Q: What does HSE06 give for Al on Hf's site next to N on O's site in HfO2 (Pca21) (charge -1, spin 1/2, on the O site with 3 Hf at a mean 2.10 Å, about C1 symmetry, nucleus: O with 1 Al at 1.99 Å and 2 Hf at 2.01 to 2.12 Å, 2.63 Å from the atom with the most spin) (remark: the electron may be partly the host's own; the sign means little, as η is near 1)?
A: The quadrupole coupling eQVzz/h of ¹⁷O is 1.71 MHz and the field-gradient asymmetry η is 0.99.

Task: estimate the RPBE result for a single Hf adatom on Ru(10-10) (remark: the same calculation in r2SCAN+rVV10 missed its lab check on barriers; the program warned about an electronic state; the slab's magnetism may be an artefact).
Answer: hopping diffusion barrier in the easiest direction 0.073 eV and hopping diffusion barrier in the second easiest direction 1.154 eV

Task: estimate the transition-state theory on ωB97M-V//r2SCAN+rVV10 with a CCSD(T) cluster correction result for the etch step (*O)3Si(OH) + HF(g) + NH3(g) → (*O)2SiF(OH) + *OH + NH3(g) (HF breaking the Si-O back bond, with NH3 as the proton's relay) on amorphous SiO2 surface with 4.1 OH nm⁻² (Si site, starting Si-O bonds (Å): 1.59, 1.61, 1.64, 1.65, cell 1.45 nm²) (remark: r2SCAN+rVV10 missed its lab check on barriers; one patch of a glass that a learned potential made; one site of one small amorphous model; the surface is metastable, as it has a lower form).
Answer: log10 of the rate constant of crossing the barrier in s⁻¹ (from the adsorbed state, 25 °C) -1.0, log10 of the rate constant of crossing the barrier in s⁻¹ (from the adsorbed state, 250 °C) 4.8 and log10 of the rate constant of crossing the barrier in s⁻¹ (from the adsorbed state, 600 °C) 7.8

Q: What does PBEsol give for the band of the antisymmetric Ir-O stretch of O bonded to two Ir and Ru (one mode per cell) at the reacting site after the step RuCp2 → Ru(C5H5)* + C5H5* on (2×2)-O/Ir(111), 0.25 ML in fcc hollow sites (cell area 1.0 nm²) (remark: such values missed their lab check in r2SCAN+rVV10; the product may have lower forms)?
A: The harmonic wavenumber is 298 cm-1.